MoSi4C5 [P3m1], +3% [0001] uniaxial strain, lateral dimensions fixed by PW91 => density of states within about 0.2 eV of the Fermi level 0.186 states/eV per atom
ordered Sn2.5Ge0.5C2 [P3m1] by PBEsol => density of states within about 0.2 eV of the Fermi level 0.348 states/eV per atom
Re2ScSiC [Cmcm], lattice parameters set to YRe2SiC values by rSCAN => density of states within about 0.2 eV of the Fermi level 0.464 states/eV per atom
TaScN2 [P6_3/mmc], shear strain of +0.75% between the [11-20] and [0001] directions by revTPSS => density of states within about 0.2 eV of the Fermi level 0.015 states/eV per atom
RuCo3GeSi3 [R3] by PBE => density of states within about 0.2 eV of the Fermi level 0.565 states/eV per atom, spin polarisation near the Fermi level -53.45 %, largest spin moment on one atom 0.310 μB
Ni4Co2PtMn [Pmm2] by AM05 => density of states within about 0.2 eV of the Fermi level 1.534 states/eV per atom, spin polarisation near the Fermi level -19.59 %, largest spin moment on one atom 2.703 μB
MoNbSe2Te2, atomically thin sheet, -1.5% equibiaxial in-plane strain by LDA => density of states within about 0.2 eV of the Fermi level 0.457 states/eV per atom
ordered Hf0.25Ti0.75Si0.75Ge0.25 [Pm], +0.8% (010) biaxial strain by PBEsol => density of states within about 0.2 eV of the Fermi level 0.299 states/eV per atom, energy relative to the unstrained cell 1.422 meV/atom, mean in-plane stress, positive in tension 2.119 GPa
CrYKO3 [Imm2] by PBE (remark: not the ground state) => density of states within about 0.2 eV of the Fermi level 0.366 states/eV per atom, spin polarisation near the Fermi level 67.90 %, largest spin moment on one atom 3.093 μB
MoPAs [Cm], uniaxial [100] strain of +1.6% by PBE => density of states within about 0.2 eV of the Fermi level 0.332 states/eV per atom, energy relative to the unstrained cell 3.619 meV/atom, uniaxial stress, positive in tension 4.381 GPa
TaHf [Cmmm] by LDA (VWN) => density of states within about 0.2 eV of the Fermi level 1.704 states/eV per atom
NbCuNa2O4 [P-6m2] by LAK => density of states within about 0.2 eV of the Fermi level 0.203 states/eV per atom
Ru3PtPdNi [Pmm2] by revPBE => density of states within about 0.2 eV of the Fermi level 1.527 states/eV per atom
VNI, sheet, on the lattice of TaNI by LDA => density of states within about 0.2 eV of the Fermi level 0.944 states/eV per atom
Pb2TiBeCa [P4/nmm] by PBE (remark: doubtful) => density of states within about 0.2 eV of the Fermi level 0.541 states/eV per atom
ordered Sn0.25Si0.75 [P3m1], lattice parameters set to GeSi3 values by r2SCAN => density of states within about 0.2 eV of the Fermi level 0.071 states/eV per atom
PrRu3B2 [P6/mmm] by LAK => density of states within about 0.2 eV of the Fermi level 0.948 states/eV per atom, spin polarisation near the Fermi level 42.77 %, largest spin moment on one atom 1.891 μB
ordered W0.5Mo0.5N [Pmm2], uniaxial [100] strain of -2% by PBEsol (remark: doubtful: the average over energy may be far from the value at the Fermi level itself, and can even change the other way) => density of states within about 0.2 eV of the Fermi level 0.506 states/eV per atom
Ta2F [C2/m] by PW91 => density of states within about 0.2 eV of the Fermi level 0.651 states/eV per atom, mean Fermi velocity 4.749 10⁵ m/s
AlCuLa2 [P4/mmm] by PBE => density of states within about 0.2 eV of the Fermi level 0.872 states/eV per atom, mean Fermi velocity 3.208 10⁵ m/s
Cu5Ag2Co [P3m1], uniaxial [1-100] strain of -1.5% by WC => density of states within about 0.2 eV of the Fermi level 0.487 states/eV per atom, spin polarisation near the Fermi level -37.71 %, largest spin moment on one atom 1.669 μB, energy relative to the unstrained cell 1.401 meV/atom, uniaxial stress, positive in tension -2.412 GPa
scandium(III) nitride [P6_3/mmc], initial symmetry P63/mmc by PBE => density of states within about 0.2 eV of the Fermi level 0.080 states/eV per atom, shear modulus (Hill average) 104.9 GPa, Young's modulus (Hill average) 265.4 GPa, energy relative to the rocksalt structure 255.5 meV/atom, Poisson's ratio (Hill average) 0.265, longitudinal speed of sound in a polycrystal 8.809 km/s
TaWN [P3m1], on the lattice of TaWC by LAK => density of states within about 0.2 eV of the Fermi level 0.603 states/eV per atom, mean Fermi velocity 6.011 10⁵ m/s
SiTi [I-4m2] by WC => density of states within about 0.2 eV of the Fermi level 0.400 states/eV per atom, mean Fermi velocity 3.930 10⁵ m/s